First-principles data

Crystal & Space group & System & Method & Remark & Result \\
\hline
lead zinc sulfide PbZnS2 & R-3m & - & DFT (r2SCAN) & - & computed smallest valence-to-conduction band gap at the same k-point 1.368 eV \\
rubidium lanthanum fluoride Rb3LaF6 & C2/m & - & DFT (r2SCAN) & doubtful & harmonic mean of the directional hole effective masses 4.018 m_0 \\
lead mercury telluride Pb3HgTe4 & R3m & - & DFT-PBEsol & - & volume per atom 42 Å³ per atom \\
Al3N2P & Imm2 & - & DFT (r2SCAN) & - & volume per atom 13 Å³ per atom \\
hafnium niobium carbide Hf3NbC4 & P4/mmm & - & SCAN & - & volume per atom 12 Å³ per atom \\
ordered AlP0.8Sb0.2 & I-4 & - & DFT (r2SCAN) & - & harmonic mean of the directional hole effective masses 0.355 m_0 \\
intermetallic ZrRuNiIn & F-43m & - & hybrid DFT (HSE06) & - & formation energy -0.5 eV atom⁻¹ \\
Na2LiInBr2Cl4 & P1 & +1.6% uniaxial strain along [100] & PET-OMat-S (machine-learned potential) & - & E(ε) − E(0) 0.569 meV atom⁻¹; uniaxial stress σ (positive in tension) 0.408 GPa \\
ordered SrSe0.25S0.75 & Cmmm & - & PET-OMat-S (machine-learned potential) & - & B_0 44 GPa \\
MgCd5Se4Te2 & P3m1 & - & DFT-PBEsol & - & formation energy -0.6 eV atom⁻¹ \\
intermetallic Ti4Fe & I4/m & at 12 GPa & DFT-PBEsol & - & softest optical mode frequency at q = 0 (negative if unstable) 120.0 1/cm \\
hafnium cadmium carbide Hf2CdC & R3m & - & DFT (r2SCAN) & - & computed bandgap 0.0 eV \\
strontium yttrium sulfide Sr2YS3 & P-3m1 & - & DFT (LDA) & - & formation energy -2.3 eV atom⁻¹ \\
chromium(IV) fluoride & P21/c & - & r2SCAN+rVV10 & - & maximum phonon frequency at Γ (simulation cell) 767.7 1/cm; maximum local spin moment 1.696 Bohr magnetons \\
copper niobium fluoride CuNbF6 & Fm-3m & - & DFT-PBEsol & - & B_0 52 GPa \\
HfZr2S3Se3 & P3m1 & - & DFT (LDA) & doubtful: it includes the strain energy of another functional's geometry & formation energy -1.5 eV atom⁻¹ \\